At the PBEsol level, a Sn dopant on a Zn site (next to 8 Mg and 4 Zn) in ordered Mg0.625Zn0.375 (C2/m) (sublattice concentration 1/12) shows a lattice constant a of 6.198 Å, a lattice constant b of 6.189 Å, a lattice constant c of 8.506 Å, a mean distance from the doped site to its 12 nearest neighbours of 3.008 Å and a change in volume per atom of 2.357 %. According to r2SCAN, a Pb dopant on an In site in GaIn2BSb4 (Pmm2) (sublattice concentration 1/8) has a lattice constant a of 4.348 Å, a lattice constant b of 8.606 Å, a lattice constant c of 6.235 Å, a mean distance from the doped site to its 4 nearest neighbours of 2.891 Å and a change in volume per atom of 1.046 %. According to PBEsol, a slab model of the (110) surface of BiIrTh (film thickness ~7 Å) has a lattice constant a of 4.787 Å, a lattice constant b of 6.770 Å, a mean distance to the nearest neighbour of 2.827 Å and a height between the outermost atoms of 5.115 Å. At the r2SCAN level, Cd substituting for Sc in ScGaAlInN4 (Pm) (1 in 4) shows a lattice constant a of 5.488 Å, a lattice constant b of 3.321 Å, a lattice constant c of 5.692 Å, a mean distance from the doped site to its 4 nearest neighbours of 2.195 Å and a change in volume per atom of 0.602 %. According to r2SCAN, Zr2AsN (P4/mmm) has a lattice constant a of 3.596 Å, a lattice constant c of 5.102 Å, a density of 6.831 g/cm³, a mean distance to the nearest neighbour of 2.543 Å and a shortest distance between two atoms of 2.543 Å. According to r2SCAN, a Zr dopant on a Nb site in NbYN2 (P63/mmc) (sublattice concentration 1/8) has a lattice constant a of 3.206 Å, a lattice constant c of 11.05 Å, a mean distance from the doped site to its 6 nearest neighbours of 2.293 Å and a change in volume per atom of 1.005 %. According to r²SCAN+D3(BJ), an In dopant on a Ta site in 3R-TaSe2 (8.33% In substitution) has a lattice constant a of 3.473 Å, a lattice constant c of 19.36 Å, a mean distance from the doped site to its 6 nearest neighbours of 2.756 Å and a change in volume per atom of 1.901 %. According to r2SCAN, Mg substituting for Hf in tetragonal SrHfO3 (I4/mcm) (1 in 8) has a lattice constant a of 5.736 Å, a lattice constant c of 8.284 Å, a mean distance from the doped site to its 6 nearest neighbours of 2.076 Å and a change in volume per atom of -0.348 %. At the r2SCAN level, a Ge dopant on a C site (site 5 of 8) in Zr3Si5C8 (P3m1) (sublattice concentration 1/24) shows a lattice constant a of 3.280 Å, a lattice constant c of 22.09 Å, a mean distance from the doped site to its 3 nearest neighbours of 2.375 Å and a change in volume per atom of 2.608 %. According to r2SCAN, a Pt dopant on an Ir site (11-fold site) in Ir3Ta2Mg2 (R-3m) (sublattice concentration 1/12) has a lattice constant a of 4.432 Å, a lattice constant c of 21.80 Å, a mean distance from the doped site to its 11 nearest neighbours of 2.828 Å and a change in volume per atom of 0.338 %. At the r2SCAN level, a Hf dopant on a Mo site in beta-MoGe2 (sublattice concentration 1/16) shows a lattice constant a of 3.328 Å, a lattice constant c of 8.236 Å, a mean distance from the doped site to its 10 nearest neighbours of 2.758 Å and a change in volume per atom of 1.059 %. At the r2SCAN level, a Sb dopant on a Ge site in Ti3Ge (Pm-3n) (sublattice concentration 1/8) shows a lattice constant a of 5.055 Å, a mean distance from the doped site to its 12 nearest neighbours of 2.892 Å and a change in volume per atom of 1.325 %.